MACE-MPA-0 (machine-learned potential) run on Sc2HfS4 (Cmmm) finished: lowest optical phonon at the zone centre (negative if imaginary) = 80.80 cm⁻¹
revTPSS run on GaAl2N2P (I-4m2) finished: density of states within about 0.2 eV of the Fermi level = 0.057 states/eV per atom
GGA-PBEsol run on Al2TeSe4 (I4/m) finished: elastic constant C13 = 12.21 GPa, elastic constant C33 = 89.06 GPa, elastic constant C44 = 19.61 GPa, Poisson's ratio (Hill average) = 0.148, longitudinal speed of sound in a polycrystal = 3.358 km/s, transverse speed of sound in a polycrystal = 2.158 km/s
HISS run on ZrTiB4 (P6/mmm), 2/2 superlattice finished: volume = 9.2 Å³/atom
HSE06 run on Sc2RuCd2 (I4/mmm), at the lattice parameters of Sc2RuZn2 finished: density of states within about 0.2 eV of the Fermi level = 0.241 states/eV per atom
GLLB-SC run on Zn2Cl3Br (Pmm2) finished: electron effective mass = 0.40 m_e
r²SCAN run on Cd2ScIn3O8 (R-3m) finished: density = 6.425 g/cm³, mean distance to the nearest neighbour = 2.158 Å, lattice constant a = 6.496 Å, lattice constant c = 15.75 Å, mean distance from In to its 6 nearest neighbours = 2.184 Å, mean distance from Sc to its 6 nearest neighbours = 2.134 Å
HSE06 run on Sn3Pb2Si3 (Amm2), at 1 gigapascals finished: calculated band gap = 0.00 eV